Task: estimate the PBE0@PBE result for the (110) surface of chalcopyrite AgGaS2 (I-42d) (8.2 Å film).
Answer: electron affinity χ 3.59 eV

Task: estimate the r2SCAN+rVV10 result for a nanosheet of monoclinic LiBiCl₄ (C2/m, monoclinic) (number of layers: 2).
Answer: ionization potential (IP) 7.75 eV

Task: estimate the DFT (LDA) result for a nanosheet of PbIBr.
Answer: ω_max(Γ) of the simulation cell 139.3 cm-1

Task: estimate the DFT-PBEsol result for the (100) surface of BaSrRuO4 (I4mm) (7.8 Å film).
Answer: vacuum work function 2.85 eV